Simulation summary

At the HSE06-D3(BJ)//r2SCAN+rVV10 level, the etch step (*Ge)GeBr3 + Br(g) → *Ge• + GeBr4(g) (Br• breaking the last Ge-Ge back bond; once the site has reacted with 2 HBr) on Ge(111) terminated with one H per outermost Ge atom (periodic surface cell, 1.25 nm² in area) (remark: not checked against measurements; without the halogen atom's spin-orbit coupling) shows an adsorption energy of the reactant in the initial state, negative when bound of -0.35 eV and an E$_{rxn}$, isolated reactants to isolated products of -1.18 eV. At the r2SCAN molecular dynamics level, a recoiling N atom in Si2N2O (sinoite structure, axes c < b < a, bonded to 3 Si, 200-atom cell at 0 K, kicked about 3° off [-100], 76° from pointing at a bonded neighbour, on a line that passes 0.2 Å from the N atom 3.9 Å ahead, one trajectory after a recoil of 18.8 eV) shows a closest approach between any oxygen atom and any silicon atom in the cell of 1.43 Å and a shortest Si-Si interatomic distance in the supercell during the trajectory of 2.47 Å. According to r2SCAN+rVV10, a single Zr adatom on W(110) has a d$_{TS}$(ad–W), shortest, lowest-barrier hop of 2.60 Å, a height above the topmost atom of the clean surface at the saddle point of the lowest-barrier hop of 2.14 Å, a Bader charge in the transition state (TS) of the easiest hop of 0.91 e and an unsigned Hirshfeld spin moment of the adatom in the transition state for the easiest hop of 0.55 Bohr magnetons. According to B2GP-PLYP-D3(BJ)//ωB97X-D3(BJ), gaseous CoCp(PMe3) (name: (cyclopentadienyl)(trimethylphosphine)cobalt) (remark: not checked against measurements) has a vertical IE of 6.44 eV and a first adiabatic ionization energy of 6.26 eV. According to DFT (r2SCAN), the recoil ejection of Si from the surface of α-cristobalite SiO2(101) with 4.9 F per nm², then modified (O replaced by 2 F: 0.6 per nm²) (kick along the outward normal to the Si atom and not to its ligands, which has 2 Si-O and 2 Si-F bonds to the surface or its ligands and lies 1.00 Å below the highest atom, 1.63 nm² cell at 0 K) has a mean length of its Si-O bonds to the surface or its ligands (before the kick) of 1.6 Å, a mean length of its Si-F bonds to the surface or its ligands (before the kick) of 1.58 Å, a pre-kick Bader charge of the kicked Si of 3.26 e, an average Bader charge on the bonded F neighbours prior to recoil of -0.82 e and an average Bader charge on the bonded O neighbours prior to recoil of -1.62 e. According to PBEsol at r2SCAN's lattice, S$_{Si}$–Se$_{Si}$ in diamond cubic Si (space group Fd$\bar{3}$m, cubic) (trigonal C_3v center, charge q = +2) has a ⟨d(S–Si)⟩ (defect S, 3 neighbors, 64-site cell, 1 k-point) of 2.286 Å. At the B3LYP-D4/C-PCM level, the first transition state in the aqueous cleavage of the Hf-O bond of Hf(OH)3-OHf(OH)3 (a cluster model of HfO2) by acetic acid (3 further explicit waters, etchant at 1 mol/L, a path on which the metal first binds the new group; at this point: Hf-O forms) shows a magnitude of the imaginary wavenumber of 90 cm-1. According to r2SCAN+rVV10, a rearranged form of bare monoclinic ZrO2(001), after adsorbing 8.4 HF per nm² (1.07 nm² cell) (remark: a rebuilt layer, which a real surface needn't reach) has a Q$_{Bader}$ (mean) of added F bound to 2 Zr of -0.77 e and a mean bonded F-Zr interatomic distance, added F attached to 2 Zr of 2.149 Å. According to ωB97M-V//r2SCAN+rVV10, the reaction Ga(CH3)3(g) + H* → Ga(CH3)2* + CH4(g) (exchange with a surface group; the two bonds swap partners) at a surface Sn atom next to Ge on H/Ge(001)-(2×1) (slab model with a 2.56 nm² lateral cell) (remark: not checked against measurements) has a ΔE$_{ads}$ before reaction (negative if bound) of -0.56 eV, an energy of reaction between isolated reactants and isolated products of -1.20 eV, a reaction energy ΔE, separated reactants → adsorbed products (before desorption) of -1.36 eV and an E$_{des}$ of the gaseous product of 0.16 eV. At the DD-r2SCAN level, Ge on Hf's site in HfZrO4 (space group Pc) (net spin 1 μB at charge -1 and 0 μB at charge -2) (remark: one charge is never the lowest (negative U)) shows a (-/2-) defect level above the top of the valence band of 4.10 eV and a (-/2-) defect level below the bottom of the conduction band of 2.23 eV. According to RPBE//r2SCAN+rVV10, the etch step *Al + *OH + HI(g) → *Al-I + H2O(g) (HI turning OH into H2O) on amorphous Al$_2$O$_3$ surface with 7.2 OH nm⁻² (periodic surface cell, 1.11 nm² in area) (remark: not checked against measurements; a higher saddle may lie on the way; a lower path may exist; one patch of a glass that a learned potential made; other bonds change too; the saddle covers only a later part of the step; the saddle covers only part of the step; the surface is metastable, as it has a lower form) has a barrier for the reverse step, starting from the adsorbed products of 0.08 eV. At the RPBE//rev-vdW-DF2 level, NH2NH adsorbed on Ru(10-15) precovered with 1.2 dmpd per nm² (1.69 nm² cell, dmpd: 2,4-dimethylpentadienyl) (remark: the same calculation in rev-vdW-DF2 missed its lab check on clean surfaces) shows an energy of formation from NH$_3$(g) and H$_2$(g) of 1.24 eV.